DFT results

Crystal & Space group & Case & Method & Remark & Result \\
\hline
nickel disilicide & Fm-3m, cubic & Sn_i diffusion & r2SCAN & - & Bader charge of Sn (at the transition state) 0.43 e; magnetic moment of Sn (at the transition state) 0 μB; relaxation volume (at the transition state) 38.0 Å³; shortest Sn-Ni distance (at the transition state) 2.34 Å; shortest Sn-Si distance (at the transition state) 2.50 Å \\
ScAl & Pm-3m, cubic & vacancy-mediated migration of Sn, on Al's site, paired with a vacancy of Al & r2SCAN & - & Bader charge of Sn (in the lowest state) -1.81 e; magnetic moment of Sn (in the lowest state) 0 μB; relaxation volume (in the lowest state) 3.7 Å³; shortest Sn-Sc distance (in the lowest state) 2.92 Å; shortest Sn-Al distance (in the lowest state) 3.40 Å \\
low quartz (silicon dioxide) & - & pair made of Sn substituting for Si and interstitial Na (Sn_Si–Na_i), charge +1, atom: Sn with 4 O at 1.91 to 1.94 Å, part of the defect & r2SCAN & - & Bader charge of Sn (ground state) 2.54 e \\
titanium monosilicide & Pnma, orthorhombic & Sn substituting for Ti (Sn_Ti) & r2SCAN & - & Bader charge of Sn 0.34 e; magnetic moment of Sn 0 μB; relaxation volume 9.0 Å³; shortest Sn-Si distance 2.57 Å; shortest Sn-Ti distance 3.03 Å \\
amorphous Ru50Zr50 with one Ru atom replaced by Sn & - & mean over sites & r2SCAN & a learned potential made the glass & Bader charge of Sn -0.72 e; Bader volume of Sn 23.2 Å³; magnetic moment of Sn 0 μB; distance from Sn to its nearest atom 2.71 Å \\
molybdenum monocarbide & P-6m2, hexagonal & Sn substituting for C (Sn_C) & r2SCAN & - & Bader charge of Sn 0.11 e; magnetic moment of Sn 0 μB; relaxation volume 18.7 Å³; shortest Sn-Mo distance 2.42 Å; shortest Sn-C distance 2.84 Å \\
niobium diboride & P6/mmm, hexagonal & vacancy-mediated migration of Sn, on Nb's site, paired with a vacancy of Nb & r2SCAN & - & Bader charge of Sn (in the lowest state) 1.32 e; magnetic moment of Sn (in the lowest state) 0 μB; relaxation volume (in the lowest state) 0.9 Å³; shortest Sn-B distance (in the lowest state) 2.35 Å; shortest Sn-Nb distance (in the lowest state) 2.99 Å \\
tungsten carbide & P-6m2, hexagonal & vacancy-mediated migration of Sn, on C's site, paired with a vacancy of C & r2SCAN & - & Bader charge of Sn (at the transition state) 0.22 e; magnetic moment of Sn (at the transition state) 0 μB; relaxation volume (at the transition state) 19.2 Å³; shortest Sn-C distance (at the transition state) 2.10 Å; shortest Sn-W distance (at the transition state) 2.36 Å \\